## cubic Laves phase CaPt2
DFT-PBE results
DOS near EF (about ±0.2 eV): 0.703 states/eV per atom
arithmetic mean of the Voigt and Reuss shear moduli: 58.82 GPa
VRH-averaged elastic modulus E: 153.9 GPa
elastic stiffness constant C11: 194.9 GPa
elastic stiffness constant C12: 103.1 GPa
elastic stiffness constant C44: 69.45 GPa

## 1T-SnSe2, -2.25% strain along [1-100], no Poisson relaxation
PET-OMat-S+D3(BJ) (machine-learned potential) results
lowest zone-centre optic mode frequency (negative when imaginary): 120.0 cm-1